HfMnSb2 (P-3m1) (transition: Curie) was studied in PBE linear response, Monte Carlo, where its Curie temperature by linear response equals 260 K.
Within r2SCAN linear response, Monte Carlo, LiMn3Fe2S6 (C2, No. 5) (transition: Curie) is found to have a Curie temperature by linear response of 451 K.
CuMnSe2 (Pna21, No. 33) (transition: Curie) was studied in PBE linear response, Monte Carlo, where its Curie temperature by linear response equals 279 K.
Within r2SCAN+U linear response, Monte Carlo, Fe2O3 (C2/c) (transition: Curie) is found to have a Curie temperature by linear response of 756 K. Experimentally, Fe2O3 (γ) has a Curie temperature of 985 K.